Computed values

compound	space group	theory	mean density of states in a window of roughly ±0.2 eV centred on E$_F$ [states/eV per atom]	Fermi-surface average of v$_F$ [10⁵ m/s]	G$_{VRH}$ [GPa]	E$_{VRH}$ [GPa]	C$_{11}$ [GPa]	C$_{12}$ [GPa]
MoNbSi	P3m1	DFT (PBEsol)	0.649	5.457	45.28	125.4	241.8	111.4